When CuAlTeS (Cc) is calculated with DFT (r2SCAN), the G is 32 GPa and the modulus of elasticity is 84 GPa.

When Fe3Te (iron telluride) (P6_3/mmc) is calculated with DFT (r2SCAN), the G is 16 GPa and the modulus of elasticity is 45 GPa.